Calculated properties

At the HISS level, an S vacancy with added O near the interface of amorphous HfO2 on monolayer WS2 (1.5 Å into the monolayer WS2 from interface 1) (remark: one site in one model; not checked against measurements) shows an O binding energy at fixed charge state q = 0 (free-atom reference, positive = bound) of 6.97 eV, a binding energy relative to a free O atom, positive if bound, Fermi level at the valence-band top of 1L WS2 of 6.97 eV, a binding energy (positive if bound) relative to a free O atom, Fermi level at mid-gap of monolayer WS2 of 6.97 eV and an Eb relative to an isolated O atom (positive if bound), EF at the conduction-band minimum of monolayer WS2 of 6.30 eV.
According to HSE, a C dangling bond (backed by three C, a C on a Si site of the top layer) with added O near the interface of SiO2 on the polar faces of 4H-SiC (model 4) (1.1 Å deep in 4H-SiC, interface 1, Si-face (0001) 4H-SiC/SiO2) (remark: one site in one model; the site was built around H, so may be tight; a lower structure may be missing; the defect moves or rebonds away from this site; not checked against measurements) has an O binding energy at fixed charge state q = 0 (free-atom reference, positive = bound) of 4.31 eV and a BE w.r.t. free O atom (positive = bound, midgap EF in 4H-SiC) of 4.31 eV.
According to r²SCAN, a Si dangling bond (backed by two Si and one O) with added O near the interface of HfO2 on Si(001) (0.6 Å into the Si from interface 2, the lower (001) face of Si against HfO2) (remark: one site in one model; the site was built around H, so may be tight; a lower structure may be missing; the passivant also bonds to other atoms; not checked against measurements) has an O binding energy at fixed charge state q = -1 (free-atom reference, positive = bound) of 7.72 eV, an Eb vs. free O atom (EF = EV of Si, positive if bound) of 6.97 eV, an energy required to remove O as a free atom with EF at the center of the Si bandgap of 7.35 eV and an O detachment energy to a free atom (electron chemical potential at the Si conduction band bottom, positive if bound) of 7.72 eV.
At the HISS level, a Ga dangling bond with N_3 back-bonding and an added O, near the Al2O3-on-Al0.25Ga0.75N(0001) interface (0.8 Å deep in Al0.25Ga0.75N, interface 1, Ga-face (0001) Al0.25Ga0.75N/Al2O3) (remark: one site in one model; the site was built around H, so may be tight; a lower structure may be missing; the passivant also bonds to other atoms; not checked against measurements) shows an O binding energy at fixed charge state q = +1 (free-atom reference, positive = bound) of 1.89 eV, an O binding energy at fixed charge state q = 0 (free-atom reference, positive = bound) of 4.05 eV, an O binding energy at fixed charge state q = -1 (free-atom reference, positive = bound) of 6.60 eV, an energy released on binding a free O atom when EF lies at the top of the Al0.25Ga0.75N valence band of 1.89 eV, a binding energy relative to an isolated O atom with the Fermi level at midgap of Al0.25Ga0.75N (positive = bound) of 3.73 eV and a binding energy relative to an isolated O atom with the Fermi level at the conduction band minimum of Al0.25Ga0.75N (positive = bound) of 6.60 eV.